Simulation summary

- interstitial H in amorphous In-Ga-Zn oxide (In:Ga:Zn = 2:2:1), 168-atom sample no. 6: r²SCAN + transition-state theory (remark: a learned potential made the glass; not checked against measurements) H/D diffusivity ratio, DH/DD, at 100 °C 1.4, H/D diffusivity ratio, DH/DD, at 200 °C 1.6, H/D diffusivity ratio, DH/DD, at 300 °C 1.6, H/D diffusivity ratio, DH/DD, at 400 °C 1.5
- interstitial H in amorphous In-Ga oxide (In:Ga = 1:5), 180-atom sample no. 5: r²SCAN + transition-state theory (remark: a learned potential made the glass; not checked against measurements) H/D diffusivity ratio, DH/DD, at 100 °C 3.7, H/D diffusivity ratio, DH/DD, at 200 °C 2.8, H/D diffusivity ratio, DH/DD, at 300 °C 2.3, H/D diffusivity ratio, DH/DD, at 400 °C 2.0